Computed values

reaction of the HF$_2$⁻ anion with Si(OH)$_2$F–OSi(OH)$_3$ (model compound for SiO$_2$) that cleaves the Si–O linkage in water, extra explicit waters: 4, etchant: 1 M, mechanism: associative
functional: PBE0-D3(BJ)/SMD//B3LYP-D4
remark: this method missed its lab check
relative Gibbs energy of the pre-reactive complex (25 °C, separated reactants as zero): -18.3 kJ/mol
ΔG at 25 °C from the separated reactants to the first transition state (Si–F bond formation with hydrogen transfer): 15.8 kJ/mol
free energy ΔG of the reaction intermediate referenced to infinitely separated reactants (adduct, 25 °C): -0.7 kJ/mol
ΔG(separated reactants → product complex) at 25 °C: -14.2 kJ/mol

H$_3$O⁺-assisted cleavage of the Si-Si bond in the silicon model cluster SiF$_3$-SiH$_3$ by HF in water, 3 more waters included explicitly, 1 mol dm⁻³ etchant with its components already associated, proceeds associatively
functional: ωB97M-V/C-PCM//B3LYP-D4
remark: this method missed its lab check
relative Gibbs energy of the pre-reactive complex (25 °C, separated reactants as zero): 37.5 kJ/mol
ΔG at 25 °C from the separated reactants to the first transition state (Si–F bond formation with hydrogen transfer): 51.3 kJ/mol
free energy ΔG of the reaction intermediate referenced to infinitely separated reactants (adduct, 25 °C): 66.6 kJ/mol
G$_{TS2}$ − ΣG(isolated reactants) at 25 °C (cleavage of the Si–Si bond and transfer of H): 163.9 kJ/mol
ΔG(separated reactants → product complex) at 25 °C: -68.4 kJ/mol

Si-C bond breaking by OH⁻ in the water-solvated Si(OH)$_3$-CH$_3$ cluster model of a low-permittivity organosilicate, cluster-continuum, 1 added explicit waters, etchant at 1 M, addition–elimination via an adduct
functional: DLPNO-CCSD(T)/CBS//B3LYP-D4 plus ωB97M-V/SMD solvation
remark: this method missed its lab check; with so few waters the separated reactants lie too high, so the etchant seems too reactive
relative Gibbs energy of the pre-reactive complex (25 °C, separated reactants as zero): -17.1 kJ/mol
ΔG at 25 °C from the separated reactants to the first transition state (Si–O bond formation with hydrogen transfer): 34.2 kJ/mol
free energy ΔG of the reaction intermediate referenced to infinitely separated reactants (adduct, 25 °C): 8.1 kJ/mol
TS2 free energy relative to the reactants at infinite separation (Si-C breaking, transfer of 2 H, T = 25 °C): 96.5 kJ/mol
ΔG(separated reactants → product complex) at 25 °C: -118.1 kJ/mol

Zr–N hydrolysis step in wet etching of surface-oxidized zirconium nitride by pure water (Zr(OH)$_3$-NHZr(OH)$_3$ cluster), pure-water hydrolysis, 3 explicit water molecules added
functional: ωB97M-V/C-PCM//B3LYP-D4
remark: this method missed its lab check; includes the metal's uptake of water; the metal may hold too few waters; forms with a further bridge, which can be much lower, were left out
relative Gibbs energy of the pre-reactive complex (25 °C, separated reactants as zero): -210.7 kJ/mol

aqueous cleavage of the Si-H bond of Si(OSiH3)(SiH3)2-H (a cluster model of silicon's native oxide) by acid hydrolysis with H3O⁺, direct mechanism with no adduct intermediate, 3 additional explicit waters, etchant concentration 1 mol/L
functional: LC-ωPBE-D3(BJ)/SMD//B3LYP-D4
remark: this method missed its lab check; probably too high, as the hydronium must stay beside the bond
relative Gibbs energy of the pre-reactive complex (25 °C, separated reactants as zero): 43.0 kJ/mol
ΔG(separated reactants → product complex) at 25 °C: -22.6 kJ/mol

acetic acid attack in water that cleaves the Zr–O bond of a Zr(OH)$_3$-OZr(OH)$_3$ cluster used to model ZrO$_2$, 3 additional explicit waters, etchant concentration 1 mol/L, via initial coordination of the entering group to the metal
functional: ωB97M-V/SMD//B3LYP-D4
remark: this method missed its lab check; includes the metal's uptake of water; the metal may hold too few waters; forms with a further bridge, which can be much lower, were left out
relative Gibbs energy of the pre-reactive complex (25 °C, separated reactants as zero): -68.2 kJ/mol
ΔG at 25 °C from the separated reactants to the first transition state (Zr–O bond formation with hydrogen transfer): -58.6 kJ/mol
ΔG of the first intermediate (bond unbroken, new non-aqua ligand on the metal) vs. separated reactants at 25 °C: -117.6 kJ/mol
relative free energy of the bond-intact second intermediate bearing a new non-aqua ligand on the metal (25 °C, sum of isolated reactants set to zero): -79.2 kJ/mol
free energy at 25 °C of the third activated complex (cleavage of the Zr-O bond) with the separated reactants taken as zero: -67.8 kJ/mol
ΔG(separated reactants → product complex) at 25 °C: -78.4 kJ/mol

the aqueous cleavage of the Si-H bond of SiF3-H by NH2O⁻, 3 further explicit waters, etchant at 1 mol/L, associative path
functional: PBE0-D3(BJ)/SMD//B3LYP-D4
remark: this method missed its lab check
relative Gibbs energy of the pre-reactive complex (25 °C, separated reactants as zero): 37.8 kJ/mol
Gibbs free energy at 25 °C of adduct intermediate Int1 referenced to the infinitely separated reactants: -65.6 kJ/mol
ΔG(separated reactants → transition state 2) for forming the Si–O bond at 25 °C: -46.1 kJ/mol
relative Gibbs energy of the adduct INT2 (25 °C, separated reactants as zero): -44.7 kJ/mol
Gibbs free energy of TS3 (H transfer) relative to the separated reactants at 25 °C: -45.7 kJ/mol
G(INT3, adduct) − G(separated reactants) at 25 °C: -61.2 kJ/mol

aqueous etching of the Hf–O linkage of the cluster Hf(OH)$_3$-OY(OH)$_2$(H$_2$O), a model of doped or mixed HfO$_2$, by H$_3$PO$_4$, 3 additional explicit waters, etchant concentration 1 mol/L, via initial coordination of the entering group to the metal
functional: ωB97M-V/C-PCM//B3LYP-D4
remark: this method missed its lab check; includes the metal's uptake of water; the metal may hold too few waters; forms with a further bridge, which can be much lower, were left out
relative Gibbs energy of the pre-reactive complex (25 °C, separated reactants as zero): -165.7 kJ/mol
G(TS1) − G(separated reactants) for Hf–O formation at 25 °C: -153.2 kJ/mol
ΔG of the first intermediate (bond unbroken, new non-aqua ligand on the metal) vs. separated reactants at 25 °C: -230.3 kJ/mol
relative free energy of the bond-intact second intermediate bearing a new non-aqua ligand on the metal (25 °C, sum of isolated reactants set to zero): -182.6 kJ/mol
free energy at 25 °C of the third activated complex (cleavage of the Hf-O bond) with the separated reactants taken as zero: -180.1 kJ/mol
ΔG(separated reactants → product complex) at 25 °C: -172.8 kJ/mol